Calculated properties

Crystal, Symmetry, Functional, Remark, Highest-frequency Γ mode without LO–TO splitting [1/cm]
tetragonal Fe4Co3PtNi2, #99, MACE-MPA-0 (machine-learned potential), without LO-TO splitting, 248